Computed values

At the HSE06 on r²SCAN geometries level, a Ga atom (bonded to 4 O; 2.40 Å from the defect) at interstitial H (charge -1; as a hydroxyl; nearest metals Ga at 2.4 Å, Ga at 2.5 Å, Zn at 2.8 Å, Ga at 2.9 Å and Ga at 3.1 Å) in amorphous InGaZnO₄ (remark: such values missed their lab check; a learned potential made the glass; metals trap two of the electrons, and in HSE06 such forms are almost never as stable as charge +1) shows a ⁷¹Ga QCC (C_Q) of 20.0 MHz.

According to HSE06 on r²SCAN geometries, a Ga atom (bonded to 4 O; 3.76 Å from the defect) at interstitial H (charge +1; as a hydroxyl; nearest metals Ga at 2.4 Å, Ga at 2.6 Å, Ga at 2.6 Å, Ga at 3.1 Å and Ga at 3.4 Å) in amorphous Ga₂O₃ (remark: such values missed their lab check; a learned potential made the glass; includes a lasting rearrangement of the glass) has a ⁷¹Ga QCC (C_Q) of 38.5 MHz.

According to r2SCAN, a Ga atom (bonded to 5 O; to 4 O without the defect; 3.49 Å from the defect) at an O vacancy (charge +2; the missing O was bonded to 3 Ga; nearest metals Ga at 1.8 Å, Ga at 2.1 Å, Ga at 2.3 Å, In at 2.8 Å and Ga at 3.3 Å) in amorphous In-Ga-Zn oxide (In:Ga:Zn = 1:4:1) (remark: such values missed their lab check; a learned potential made the glass; includes a lasting rearrangement of the glass) has a ⁷¹Ga QCC (C_Q) of 15.1 MHz and an electric-field-gradient (EFG) asymmetry η of 0.84.

According to HSE06 on r²SCAN geometries, a Ga atom (bonded to 5 O; 3.77 Å from the defect) at an O vacancy holding one H (charge +1; as H on metal; the missing O was bonded to 4 Ga; nearest metals Ga at 1.8 Å, Ga at 2.0 Å, Ga at 2.2 Å, Ga at 2.2 Å and Ga at 3.3 Å) in amorphous ternary oxide containing indium and gallium in a mole ratio of 1 to 2 (remark: such values missed their lab check; a learned potential made the glass) has a ⁷¹Ga QCC (C_Q) of -14.8 MHz.

According to LAK on r²SCAN geometries, a Ga atom (bonded to 4 O; 2.43 Å from the defect) at interstitial H (charge -1; as a hydroxyl; nearest metals Zn at 2.3 Å, Ga at 2.4 Å, Ga at 2.4 Å, In at 2.8 Å and In at 2.9 Å) in amorphous In-Ga-Zn oxide (In:Ga:Zn = 2:2:1) (remark: such values missed their lab check; a learned potential made the glass; it may ionize in a larger cell; metals trap two of the electrons, and in HSE06 such forms are almost never as stable as charge +1) has a ⁷¹Ga QCC (C_Q) of 16.7 MHz.

According to LAK on r²SCAN geometries, a Ga atom (bonded to 4 O; 3.54 Å from the defect) at interstitial H (charge +1; as a hydroxyl; nearest metals Ga at 2.4 Å, In at 2.6 Å, Ga at 2.9 Å, In at 3.0 Å and In at 3.2 Å) in amorphous In-Ga oxide (In:Ga = 1:1) (remark: such values missed their lab check; a learned potential made the glass) has a ⁷¹Ga QCC (C_Q) of -11.7 MHz.